DFT results

crystal & symmetry & theory & result \\
\hline
Ag2F6La & C2/m & r2SCAN & magnetic moment at the Ag site 0.32 μB \\
Cl8Cs2Hf & C2/m & r2SCAN+rVV10 & cesium electric field gradient (Vzz) 2.68 ×10²¹ V/m²; ηQ(Cs) 0.96; size of the Cs NMR quadrupolar coupling CQ 0.222 MHz; highest ν_NQR(Cs) 0.043 MHz; hafnium electric field gradient (Vzz) 14.2 ×10²¹ V/m²; ηQ(Hf) 0.04 \\
Ag3Ca4Pd2 & P-3m1 & r2SCAN & atomic volume 22.9 A^3/atom \\
Br3IPbSn & Cmcm & HSE06 & computed energy band gap 2.32 eV \\
Mg4Ni4Y3 & Immm & r2SCAN & hyperbolic bandwidth 0.00 eV; avg. Im ε_inter for λ from 800 to 2500 nm 48 \\
Cs3Ho2LaSe6 & C2/m & r2SCAN+rVV10 & Ho–Se nearest-neighbor distance 2.88 angstrom; La–Se nearest-neighbor distance 3.00 angstrom; Cs–Se nearest-neighbor distance 3.52 angstrom \\
LaLuO3 & R-3 & r2SCAN & ab-plane effective electron mass 0.98 mₑ; electron effective mass along c 0.44 mₑ \\
AlFeMn & Pnma & r2SCAN & Fe–Al nearest-neighbor distance 2.46 angstrom; Mn–Fe nearest-neighbor distance 2.56 angstrom \\